Simulation summary

| Formula | Case | Theory | Remark | Shortest bond length between an C atom of the adsorbate and an Ge atom of the surface [Å] | Largest change in C-F bond length on adsorption [Å] |
|---|---|---|---|---|---|
| CF2 on clean Ge(111)-(2×2) with adatoms and rest atoms | undissociated, 0.60 molecules/nm² | r2SCAN+rVV10 | at best metastable, as a reacted form is lower in r2SCAN+rVV10; a bond of the surface opens | 2.04 | 0.075 |